r²SCAN+U+rVV10 run on Mo(SO4)2 (space group P-1) finished: magnetic moment per atom = 0.18 μB per atom
r²SCAN+rVV10 run on monoclinic CsNpSnSe3 (space group P21/m) finished: magnetic moment per atom = 0.67 μB per atom
r2SCAN run on orthorhombic LaCe2Pd4Si4 (space group Immm) finished: magnetic moment per atom = 0.00 μB per atom
r2SCAN run on monoclinic W2CoP3 (space group C2/m) finished: magnetic moment per atom = 0.00 μB per atom
r2SCAN run on orthorhombic Y7IrS5 (space group Cmc21) finished: magnetic moment per atom = 0.02 μB per atom
r²SCAN+U run on orthorhombic CuMg14VO16 (space group Pmmm) finished: magnetic moment per atom = 0.06 μB per atom
r2SCAN run on tetragonal Sc12HfAl3 (space group P4/mmm) finished: magnetic moment per atom = 0.18 μB per atom
r2SCAN run on hexagonal AmZn5 (space group P6/mmm) finished: magnetic moment per atom = 0.00 μB per atom
r²SCAN+U+rVV10 run on triclinic Li2SrMnCl8 (space group P-1) finished: magnetic moment per atom = 0.00 μB per atom
r2SCAN run on monoclinic Y4Co2In5 (space group P2/m) finished: magnetic moment per atom = 0.11 μB per atom
r²SCAN+rVV10 run on monoclinic Y3ScC2 (space group C2/m) finished: magnetic moment per atom = 0.09 μB per atom
r2SCAN run on cubic HfV4Mo (space group F-43m) finished: magnetic moment per atom = 0.07 μB per atom
r2SCAN run on monoclinic YSc3Se2 (space group C2/m) finished: magnetic moment per atom = 0.00 μB per atom
r2SCAN run on Ag4Zn2F9 (space group C2/c) finished: magnetic moment per atom = 0.07 μB per atom
r2SCAN run on tetragonal Ce4PaO10 (space group I4/m) finished: magnetic moment per atom = 0.07 μB per atom
r2SCAN run on tetragonal ZrPt5Zn4 (space group P4/mmm) finished: magnetic moment per atom = 0.04 μB per atom
r2SCAN run on Cs2Hg3ZnF12 (space group R-3m) finished: magnetic moment per atom = 0.00 μB per atom
r2SCAN run on BaLaCuRuO6 (space group P1) finished: magnetic moment per atom = 0.00 μB per atom
r2SCAN run on tetragonal MoMnAl (space group I4mm) finished: magnetic moment per atom = 0.00 μB per atom
r2SCAN run on Y2TiMnSi2 (space group P-4m2) finished: magnetic moment per atom = 0.15 μB per atom
r²SCAN+rVV10 run on hexagonal TcOF4 (space group P63/m) finished: magnetic moment per atom = 0.00 μB per atom
r2SCAN run on tetragonal CoNiAl2 (space group P4/mmm) finished: magnetic moment per atom = 0.18 μB per atom
r²SCAN+U run on rhombohedral HgNi2TeO6 (space group R3) finished: magnetic moment per atom = 0.00 μB per atom
r2SCAN run on TiCoGe (space group Pnma) finished: magnetic moment per atom = 0.28 μB per atom